Calculated properties

At the G0W0 from r2SCAN level, beta-YF$_{3}$ shows a computed G₀W₀ gap of 12.33 eV. According to G0W0 from r2SCAN, SnTeO$_{4}$F$_{2}$ in P$\bar{4}$2$_{1}$m has a computed G₀W₀ gap of 4.26 eV. At the G0W0 from r2SCAN level, BeP2 in C2/c shows a computed G₀W₀ gap of 1.78 eV. According to G0W0 from r2SCAN, Cs$_{2}$GaAlTe$_{4}$ in C2 has a computed G₀W₀ gap of 3.11 eV.